First-principles data

The (11-20) surface of Co2La6Rh [P-31m, #162] (3.5 Å thick) was studied in hybrid DFT (HSE06), where its D(E) averaged from about 0.2 eV below to about 0.2 eV above E_F equals 0.855 states/eV per atom. The (110) surface of Mg5AgSn4 [P4/mmm] (7.0 Å film) was studied in DFT (PBEsol) (remark: doubtful), where its D(E) averaged from about 0.2 eV below to about 0.2 eV above E_F equals 0.486 states/eV per atom. Al3Ni2Ru [P4/mmm, #123] was studied in hybrid DFT (HSE06), where its D(E) averaged from about 0.2 eV below to about 0.2 eV above E_F equals 0.238 states/eV per atom. Within DFT (PBEsol), the (100) surface of C5Hf4Zr [I4/m, #87] (14.6 Å thick) is found to have a D(E) averaged from about 0.2 eV below to about 0.2 eV above E_F of 0.133 states/eV per atom. Within DFT (r2SCAN), AgCu2 [I4/mmm, #139] is found to have a D(E) averaged from about 0.2 eV below to about 0.2 eV above E_F of 0.275 states/eV per atom and an average Fermi velocity of 10.82 10⁵ m/s. The (101) surface of AuIn4Rh [P4/mmm, #123] (14.8 Å thick) was studied in BEEF-vdW (remark: doubtful), where its D(E) averaged from about 0.2 eV below to about 0.2 eV above E_F equals 0.492 states/eV per atom. The (10-10) surface of IrPtTi [P63/mmc, #194] (11.3 Å thick) was studied in vdW-DF3-opt2, where its D(E) averaged from about 0.2 eV below to about 0.2 eV above E_F equals 0.624 states/eV per atom. Cu5Pd [Cmmm, #65] was studied in DFT (PBEsol), where its D(E) averaged from about 0.2 eV below to about 0.2 eV above E_F equals 0.311 states/eV per atom. Within hybrid DFT (HSE06), Ca2LaN2 [R-3m, #166] is found to have a D(E) averaged from about 0.2 eV below to about 0.2 eV above E_F of 0.132 states/eV per atom. Within DFT (LDA), the (110) surface of Al4Ni [I4/mmm, #139] (7.8 Å thick) (remark: doubtful) is found to have a D(E) averaged from about 0.2 eV below to about 0.2 eV above E_F of 0.549 states/eV per atom. Within DFT (PBEsol), the (010) surface of MoCr [Cmmm] (10.7 Å film) is found to have a D(E) averaged from about 0.2 eV below to about 0.2 eV above E_F of 0.962 states/eV per atom. The (110) surface of La2O [P4/mmm, #123] (12.8 Å thick) was studied in BEEF-vdW, where its D(E) averaged from about 0.2 eV below to about 0.2 eV above E_F equals 1.058 states/eV per atom.